Calculated properties

According to SOGGA, a neutral gallium interstitial (Gaᵢ) in Ba₂Pd₆GaAs (R3̄m, #166) (pure-element reservoirs, 30-atom supercell) (remark: doubtful: it includes the strain energy of another functional's geometry) has a ΔE_f of -0.05 eV.